Simulation summary

Formula, Space group, Method, Volume [Å3/atom]
trigonal ScGe2InTe5, "P3m1, No. 156", rev-vdW-DF2, 29.2